According to r2SCAN meta-GGA, the Ba-Mg-Ga compound Ba2Mg5Ga3 [Ibam, No. 72] has a zz component of the Ba electric-field-gradient tensor in its principal axis system of 3.37 ×10²¹ V/m², a Ba quadrupolar asymmetry parameter ηQ of 0.04, a magnitude of the Ba quadrupole coupling constant of 19.2 MHz and a highest NQR transition frequency for Ba of 9.61 MHz.
At the r2SCAN+U+rVV10 level, thallium indium vanadium chloride (Tl2InVCl6) [P-1, No. 2] shows a zz component of the Tl electric-field-gradient tensor in its principal axis system of 1.11 ×10²¹ V/m², a Tl quadrupolar asymmetry parameter ηQ of 0.69, a zz component of the In electric-field-gradient tensor in its principal axis system of 3.24 ×10²¹ V/m², an In quadrupolar asymmetry parameter ηQ of 0.05, a magnitude of the In quadrupole coupling constant of 60.5 MHz and a highest NQR transition frequency for In of 10.1 MHz.
At the r2SCAN meta-GGA level, SrNiAgGe [P4/nmm] shows a zz component of the Ge electric-field-gradient tensor in its principal axis system of 3.94 ×10²¹ V/m², a Ge quadrupolar asymmetry parameter ηQ of 0.00, a magnitude of the Ge quadrupole coupling constant of 18.7 MHz and a highest NQR transition frequency for Ge of 3.11 MHz.
According to r2SCAN meta-GGA, Ga1 S2 Sc6 Te3 [C2/m, No. 12] has a zz component of the Ga electric-field-gradient tensor in its principal axis system of 0.86 ×10²¹ V/m², a Ga quadrupolar asymmetry parameter ηQ of 0.24, a magnitude of the Ga quadrupole coupling constant of 3.55 MHz, a highest NQR transition frequency for Ga of 1.79 MHz, a zz component of the S electric-field-gradient tensor in its principal axis system of -0.57 ×10²¹ V/m² and a S quadrupolar asymmetry parameter ηQ of 0.17.
At the r2SCAN meta-GGA level, cesium copper selenide (CsCu4Se3) [P4/mmm, No. 123] shows a zz component of the Cs electric-field-gradient tensor in its principal axis system of -6.46 ×10²¹ V/m², a Cs quadrupolar asymmetry parameter ηQ of 0.00, a magnitude of the Cs quadrupole coupling constant of 0.536 MHz, a highest NQR transition frequency for Cs of 0.115 MHz, a zz component of the Cu electric-field-gradient tensor in its principal axis system of -3.61 ×10²¹ V/m² and a Cu quadrupolar asymmetry parameter ηQ of 0.22.
At the r2SCAN+rVV10 level, Ag1 Ge2 Te4 [P-42m, No. 111] shows a zz component of the Ag electric-field-gradient tensor in its principal axis system of -0.59 ×10²¹ V/m², an Ag quadrupolar asymmetry parameter ηQ of 0.00, a zz component of the Ge electric-field-gradient tensor in its principal axis system of 0.75 ×10²¹ V/m², a Ge quadrupolar asymmetry parameter ηQ of 0.93, a magnitude of the Ge quadrupole coupling constant of 3.54 MHz and a highest NQR transition frequency for Ge of 0.546 MHz.
At the r2SCAN+rVV10 level, K1 Mn1 P2 Se7 [P1, No. 1] shows a zz component of the K electric-field-gradient tensor in its principal axis system of -1.07 ×10²¹ V/m², a K quadrupolar asymmetry parameter ηQ of 0.24, a magnitude of the K quadrupole coupling constant of 1.56 MHz, a highest NQR transition frequency for K of 0.790 MHz, a zz component of the Mn electric-field-gradient tensor in its principal axis system of 1.14 ×10²¹ V/m² and a Mn quadrupolar asymmetry parameter ηQ of 0.17.
According to r2SCAN meta-GGA, strontium lanthanum carbide (SrLaC4) [C2/m, No. 12] has a zz component of the Sr electric-field-gradient tensor in its principal axis system of -8.03 ×10²¹ V/m², a Sr quadrupolar asymmetry parameter ηQ of 0.13, a magnitude of the Sr quadrupole coupling constant of 59.3 MHz, a highest NQR transition frequency for Sr of 9.86 MHz, a zz component of the La electric-field-gradient tensor in its principal axis system of -13.5 ×10²¹ V/m² and a La quadrupolar asymmetry parameter ηQ of 0.18.
At the r2SCAN+rVV10 level, Ag1 S2 Sb1 [P2_1/m, No. 11] shows a zz component of the Ag electric-field-gradient tensor in its principal axis system of -16.5 ×10²¹ V/m², an Ag quadrupolar asymmetry parameter ηQ of 0.01, a zz component of the Sb electric-field-gradient tensor in its principal axis system of -21.6 ×10²¹ V/m², a Sb quadrupolar asymmetry parameter ηQ of 0.15, a magnitude of the Sb quadrupole coupling constant of 284 MHz and a highest NQR transition frequency for Sb of 84.8 MHz.
According to r2SCAN meta-GGA, B4 MgS has a zz component of the Mg electric-field-gradient tensor in its principal axis system of 0.147 ×10²¹ V/m², a Mg quadrupolar asymmetry parameter ηQ of 0.00, a magnitude of the Mg quadrupole coupling constant of 0.707 MHz, a highest NQR transition frequency for Mg of 0.212 MHz, a zz component of the S electric-field-gradient tensor in its principal axis system of -0.154 ×10²¹ V/m² and a S quadrupolar asymmetry parameter ηQ of 0.00.
According to r2SCAN meta-GGA, magnesium ruthenium iridium silicide (Mg4RuIrSi2) [P-6m2, No. 187] has a zz component of the Ru electric-field-gradient tensor in its principal axis system of -9.91 ×10²¹ V/m², a Ru quadrupolar asymmetry parameter ηQ of 0.00, a magnitude of the Ru quadrupole coupling constant of 110 MHz and a highest NQR transition frequency for Ru of 33.1 MHz.
According to r2SCAN+U+rVV10, Br2 Cr1 F1 Tl1 [P4/mmm, No. 123] has a zz component of the Br electric-field-gradient tensor in its principal axis system of 15.3 ×10²¹ V/m², a Br quadrupolar asymmetry parameter ηQ of 0.69, a magnitude of the Br quadrupole coupling constant of 114 MHz, a highest NQR transition frequency for Br of 61.4 MHz, a zz component of the F electric-field-gradient tensor in its principal axis system of 11.8 ×10²¹ V/m² and a F quadrupolar asymmetry parameter ηQ of 0.00.
According to r2SCAN+rVV10, CrSeS [R3m] has a zz component of the Cr electric-field-gradient tensor in its principal axis system of -1.26 ×10²¹ V/m², a Cr quadrupolar asymmetry parameter ηQ of 0.00, a magnitude of the Cr quadrupole coupling constant of 4.58 MHz, a highest NQR transition frequency for Cr of 2.29 MHz, a zz component of the Se electric-field-gradient tensor in its principal axis system of -14.7 ×10²¹ V/m² and a Se quadrupolar asymmetry parameter ηQ of 0.00.
According to r2SCAN meta-GGA, the Hf-Fe-Co compound Hf4FeCo2 [R-3m, No. 166] has a zz component of the Fe electric-field-gradient tensor in its principal axis system of 0.39 ×10²¹ V/m², a Fe quadrupolar asymmetry parameter ηQ of 0.26, a zz component of the Co electric-field-gradient tensor in its principal axis system of 0.58 ×10²¹ V/m², a Co quadrupolar asymmetry parameter ηQ of 0.76, a magnitude of the Co quadrupole coupling constant of 5.89 MHz and a highest NQR transition frequency for Co of 1.18 MHz.
At the r2SCAN+rVV10 level, Ag1 Cl5 S1 [Imma, No. 74] shows a zz component of the Ag electric-field-gradient tensor in its principal axis system of -8.56 ×10²¹ V/m², an Ag quadrupolar asymmetry parameter ηQ of 0.85, a zz component of the S electric-field-gradient tensor in its principal axis system of -10.6 ×10²¹ V/m², a S quadrupolar asymmetry parameter ηQ of 0.24, a magnitude of the S quadrupole coupling constant of 17.8 MHz and a highest NQR transition frequency for S of 9.00 MHz.
At the r2SCAN+rVV10 level, calcium lanthanum nitride (CaLa2N) [R3m, No. 160] shows a zz component of the Ca electric-field-gradient tensor in its principal axis system of -1.47 ×10²¹ V/m², a Ca quadrupolar asymmetry parameter ηQ of 0.00, a magnitude of the Ca quadrupole coupling constant of 1.45 MHz, a highest NQR transition frequency for Ca of 0.311 MHz, a zz component of the N electric-field-gradient tensor in its principal axis system of 0.07 ×10²¹ V/m² and a N quadrupolar asymmetry parameter ηQ of 0.00.
According to r2SCAN meta-GGA, the Ca-Ir-Ga compound Ca2IrGa2 [C2/c, No. 15] has a zz component of the Ca electric-field-gradient tensor in its principal axis system of -0.86 ×10²¹ V/m², a Ca quadrupolar asymmetry parameter ηQ of 0.74, a magnitude of the Ca quadrupole coupling constant of 0.850 MHz, a highest NQR transition frequency for Ca of 0.172 MHz, a zz component of the Ga electric-field-gradient tensor in its principal axis system of -10.9 ×10²¹ V/m² and a Ga quadrupolar asymmetry parameter ηQ of 0.59.
According to r2SCAN meta-GGA, the Sc-Cu-Zn compound Sc4Cu3Zn [Pmmm, No. 47] has a zz component of the Zn electric-field-gradient tensor in its principal axis system of 0.11 ×10²¹ V/m², a Zn quadrupolar asymmetry parameter ηQ of 0.82, a magnitude of the Zn quadrupole coupling constant of 0.324 MHz and a highest NQR transition frequency for Zn of 0.088 MHz.
According to r2SCAN meta-GGA, the Ba-Sn-Bi compound BaSn4Bi [Immm, No. 71] has a zz component of the Bi electric-field-gradient tensor in its principal axis system of -54.8 ×10²¹ V/m², a Bi quadrupolar asymmetry parameter ηQ of 0.36, a magnitude of the Bi quadrupole coupling constant of 560 MHz and a highest NQR transition frequency for Bi of 92.3 MHz.
According to r2SCAN+rVV10, KGa3I8 [C2/m] has a zz component of the K electric-field-gradient tensor in its principal axis system of -1.16 ×10²¹ V/m², a K quadrupolar asymmetry parameter ηQ of 0.86, a magnitude of the K quadrupole coupling constant of 1.70 MHz and a highest NQR transition frequency for K of 0.948 MHz.
According to r2SCAN meta-GGA, alpha-EuB2O4 has a zz component of the Eu electric-field-gradient tensor in its principal axis system of 3.25 ×10²¹ V/m², a Eu quadrupolar asymmetry parameter ηQ of 0.56, a magnitude of the Eu quadrupole coupling constant of 70.9 MHz, a highest NQR transition frequency for Eu of 20.2 MHz, a zz component of the B electric-field-gradient tensor in its principal axis system of 2.51 ×10²¹ V/m² and a B quadrupolar asymmetry parameter ηQ of 0.53.
At the r2SCAN meta-GGA level, the Co-Ni-Pd-Al compound CoNi2PdAl4 [R-3m, No. 166] shows a zz component of the Co electric-field-gradient tensor in its principal axis system of -0.42 ×10²¹ V/m², a Co quadrupolar asymmetry parameter ηQ of 0.00, a magnitude of the Co quadrupole coupling constant of 4.31 MHz, a highest NQR transition frequency for Co of 0.924 MHz, a zz component of the Ni electric-field-gradient tensor in its principal axis system of 0.29 ×10²¹ V/m² and a Ni quadrupolar asymmetry parameter ηQ of 0.00.
At the r2SCAN meta-GGA level, barium lead cerium oxide (Ba2PbCeO6) [R-3, No. 148] shows a zz component of the Ba electric-field-gradient tensor in its principal axis system of 5.32 ×10²¹ V/m², a Ba quadrupolar asymmetry parameter ηQ of 0.00, a magnitude of the Ba quadrupole coupling constant of 30.4 MHz, a highest NQR transition frequency for Ba of 15.2 MHz, a zz component of the Pb electric-field-gradient tensor in its principal axis system of 1.64 ×10²¹ V/m² and a Pb quadrupolar asymmetry parameter ηQ of 0.00.
At the r2SCAN meta-GGA level, cesium lithium silver fluoride (Cs2LiAg3F12) [R-3, No. 148] shows a zz component of the Cs electric-field-gradient tensor in its principal axis system of 3.40 ×10²¹ V/m², a Cs quadrupolar asymmetry parameter ηQ of 0.00, a magnitude of the Cs quadrupole coupling constant of 0.282 MHz, a highest NQR transition frequency for Cs of 0.060 MHz, a zz component of the Li electric-field-gradient tensor in its principal axis system of -0.017 ×10²¹ V/m² and a Li quadrupolar asymmetry parameter ηQ of 0.00.